Calculated properties

According to rev-vdW-DF2, tetragonal NiAg (P4/mmm, tetragonal) (remark: doubtful: it includes the strain energy of another functional's geometry) has a formation energy per atom of 0.28 eV per atom. According to MACE-MPA-0 (machine-learned potential), rhombohedral Sc4SeTe5 (R-3m, rhombohedral) (remark: doubtful: it includes the strain energy of another functional's geometry) has a formation energy per atom of -1.25 eV per atom. According to PBEsol, trigonal Nd2O2Se (P-3m1, trigonal) has a formation energy per atom of -3.03 eV per atom. According to PBE, orthorhombic Tl4AgScH8 (Cmmm, orthorhombic) has a formation energy per atom of 0.34 eV per atom. At the rev-vdW-DF2 level, cubic Ga4P (P-43m, cubic) shows a formation energy per atom of 0.14 eV per atom. At the r2SCAN level, trigonal Si3SnC2 (P321, trigonal) shows a formation energy per atom of 0.31 eV per atom. According to rev-vdW-DF2, Sn6SSe2Te3 (C2/m) (remark: doubtful: it includes the strain energy of another functional's geometry) has a formation energy per atom of -0.36 eV per atom. At the PBEsol level, orthorhombic InAlSb2 (Ima2, orthorhombic) shows a formation energy per atom of -0.08 eV per atom. At the PBE level, hexagonal LiBaBi (P-6m2, hexagonal) shows a formation energy per atom of -0.81 eV per atom. At the revPBE+D3(BJ) level, orthorhombic Ba2Sn (Pnma, orthorhombic) (remark: doubtful: it includes the strain energy of another functional's geometry) shows a formation energy per atom of -0.66 eV per atom. According to MACE-MPA-0 (machine-learned potential), hexagonal BaSrV2S6 (P-6m2, hexagonal) has a formation energy per atom of -1.31 eV per atom. According to PBEsol, cubic Pd3Al7 (Im-3m, cubic) has a formation energy per atom of -0.57 eV per atom. At the PBEsol level, monoclinic Sn2O3 (P2_1/c, monoclinic) shows a formation energy per atom of -1.58 eV per atom. According to PET-OMat-S (machine-learned potential), monoclinic Pt2Ni2GeSi3 (Pm, monoclinic) has a formation energy per atom of -0.49 eV per atom. At the PBE level, trigonal Zr3Se4Te2 (P-3m1, trigonal) (remark: doubtful: it includes the strain energy of another functional's geometry) shows a formation energy per atom of -1.20 eV per atom. At the WC level, orthorhombic Re3Fe3Pt2 (Amm2, orthorhombic) (remark: doubtful: it includes the strain energy of another functional's geometry) shows a formation energy per atom of -0.06 eV per atom.